| Compound | Symmetry | System | Theory | Remark | Result | lab value |
|---|---|---|---|---|---|---|
| ordered Zn0.75Cd0.25Te | Pm-3m | - | r2SCAN meta-GGA | - | density of states within about 0.4 eV of the Fermi level 0.353 states/eV per atom | - |
| MAX-phase Mo2GaC | - | O_i⁰, 32-atom cell | GGA-PBE | - | density of states within about 0.4 eV of the Fermi level 0.545 states/eV per atom | - |
| W | - | - | GGA-PBE | - | density of states within about 0.4 eV of the Fermi level 0.478 states/eV per atom; shear modulus (Hill average) 148.5 GPa; Young's modulus (Hill average) 383.2 GPa; elastic constant C11 512.4 GPa; elastic constant C12 200.1 GPa; elastic constant C44 143.6 GPa | shear modulus 150 GPa (soft), Young's modulus 407 GPa (bcc, 293 K), C11 521 GPa (single crystal), C12 204.37 GPa (cubic, single crystal, 297 K), C44 151 GPa (bcc, single crystal, 298 K) |
| WSiC2 | P3m1 | Si_W⁰ (site 1 of 2), 32-atom cell | DFT-LDA | - | density of states within about 0.4 eV of the Fermi level 0.317 states/eV per atom | - |
| AgCu2Sn | P21/m | - | r2SCAN+rVV10 | - | density of states within about 0.4 eV of the Fermi level 0.238 states/eV per atom | - |
| 1T-NbSe2 | - | Bi_Nb, 25% Bi | DFT-LDA | - | density of states within about 0.4 eV of the Fermi level 0.428 states/eV per atom | - |
| Ta2Se | P4/nmm | Te_Se, 1 in 8 | r2SCAN+rVV10 | - | density of states within about 0.4 eV of the Fermi level 0.521 states/eV per atom | - |
| ordered LiMg0.5Cd0.5Ag2 | R-3m | In_Cd, 1 in 4 | r2SCAN meta-GGA | - | density of states within about 0.4 eV of the Fermi level 0.285 states/eV per atom | - |
| nickeline (NiAs) | P6_3/mmc | (11-20) face, 3.6 Å film | GGA-PBEsol | - | density of states within about 0.4 eV of the Fermi level 0.513 states/eV per atom | - |
| rutile MoO2 | P42/mnm | - | LAK | - | density of states within about 0.4 eV of the Fermi level 0.227 states/eV per atom; spin polarisation near the Fermi level 99.97 %; largest spin moment on one atom 1.918 μB | - |
| CuTe | - | Sb substituting for Te in a sheet, 1 in 16 | r2SCAN meta-GGA | - | density of states within about 0.4 eV of the Fermi level 0.338 states/eV per atom | - |
| TaIrO4 | Pmn21 | - | PW91 | - | density of states within about 0.4 eV of the Fermi level 0.331 states/eV per atom | - |
| WV3S4Te4 | P3m1 | I_Te (site 3 of 4), 6.25% I | DFT-LDA | - | density of states within about 0.4 eV of the Fermi level 0.557 states/eV per atom; spin polarisation near the Fermi level -25.65 %; net spin moment of the cell 9.144 μB; largest spin moment on one atom 0.870 μB | - |
| NbMoAl10 | R-3 | Zn_Al (next to 9 Al and 3 Nb), 10% Zn | GGA-PBEsol | - | density of states within about 0.4 eV of the Fermi level 0.404 states/eV per atom | - |
| CoTe | P6_3/mmc | (11-20) face, 7.9 Å film | GGA-PBEsol | - | density of states within about 0.4 eV of the Fermi level 0.974 states/eV per atom | - |
| W5Mo2 | I4/mmm | Nb_Mo, 25% Nb | vdW-DF-C09 | - | density of states within about 0.4 eV of the Fermi level 0.482 states/eV per atom | - |
| B1 VC | - | - | GGA-PBE | - | density of states within about 0.4 eV of the Fermi level 0.525 states/eV per atom | - |
| TaWMo2 | P2/m | Zr substituting for Ta, 25% Zr | GGA-PBE | - | density of states within about 0.4 eV of the Fermi level 0.515 states/eV per atom | - |
| Zr2CS MAX phase | - | Vac_S⁰, 32-atom cell | LAK | doubtful | density of states within about 0.4 eV of the Fermi level 0.249 states/eV per atom | - |
| AgCdSb | F-43m | - | GGA-PBE | doubtful | density of states within about 0.4 eV of the Fermi level 0.357 states/eV per atom | - |
| Au3Cu | Pm-3m | Vac_Cu⁰, 32-atom cell | GGA-PBEsol | - | density of states within about 0.4 eV of the Fermi level 0.280 states/eV per atom | - |
| Zr2Si | I4/mcm | Ta_Zr, 6.25% Ta | GGA-PBE | - | density of states within about 0.4 eV of the Fermi level 0.523 states/eV per atom | - |
| WTiO4 | Imm2 | Al_Ti, 1 in 4 | GGA-PBEsol | - | density of states within about 0.4 eV of the Fermi level 0.578 states/eV per atom | - |
| ScNbS2Se2 | P3m1 | Cl substituting for Se (next to 3 Sc), 25% Cl | rev-vdW-DF2 | doubtful | density of states within about 0.4 eV of the Fermi level 0.534 states/eV per atom | - |
| ScSbSeTe2 | R3m | - | DFT-LDA | - | density of states within about 0.4 eV of the Fermi level 0.068 states/eV per atom | - |
| Ni4AgZn5 | P4/mmm | - | r2SCAN meta-GGA | - | density of states within about 0.4 eV of the Fermi level 0.352 states/eV per atom | - |
| ScTaFe2 | Fm-3m | - | GGA-PBEsol | doubtful: the average over energy may be far from the value at the Fermi level itself, and can even change the other way | density of states within about 0.4 eV of the Fermi level 0.449 states/eV per atom | - |
| MnFe2Co2Ni7 | P2/m | - | GGA-PBEsol | - | density of states within about 0.4 eV of the Fermi level 0.947 states/eV per atom; spin polarisation near the Fermi level -17.80 %; largest spin moment on one atom 2.841 μB; energy of mixing from Mn3Co2Ni7 and Fe3Co2Ni7 in the P2/m structure 1.518 meV/atom | - |
| HfMoCN | P3m1 | Ti_Hf, 1 in 9 | r2SCAN+SOC | - | density of states within about 0.4 eV of the Fermi level 0.381 states/eV per atom | - |
| Sr3VRuO7 | I4mm | - | vdW-DF-C09 | - | density of states within about 0.4 eV of the Fermi level 0.434 states/eV per atom; largest spin moment on one atom 0.000 μB | - |
| Co3Zn2 | P3m1 | Al_Co (site 3 of 6), 16.7% Al | DFT-LDA | - | density of states within about 0.4 eV of the Fermi level 0.863 states/eV per atom; spin polarisation near the Fermi level -28.14 %; largest spin moment on one atom 1.575 μB | - |
| Si7C | R3 | - | GFN1-xTB (tight binding) | - | density of states within about 0.4 eV of the Fermi level 0.218 states/eV per atom; energy of mixing from Si and C in the Ia-3 structure 57.73 meV/atom | - |